crystal; space group; functional; bulk modulus [GPa]; observed
MgSiAsP; I212121; DFT (PBEsol); 68; -
FeCo3PtNi3; Pmm2, #25; MACE-MPA-0 (machine-learned potential); 197; -
ordered Hg0.5Zn0.5S; Cm, #8; MACE-MPA-0+D3(BJ) (machine-learned potential); 67; -
ordered In0.5Ga0.5S; P-6m2, #187; PET-OMat-S+D3(BJ) (machine-learned potential); 32; -
TaNb3C2N2; I4/mmm, #139; PET-OMAD-S (machine-learned potential); 304; -
Nb2W2Mo; Cm, #8; PET-OMat-S (machine-learned potential); 233; -
VTaC2; P4/mmm, #123; DFT (PBE); 309; -
chalcopyrite AgInSe2; I-42d, #122; PET-OMAD-S (machine-learned potential); 51; bulk modulus = 42 GPa (chalcopyrite)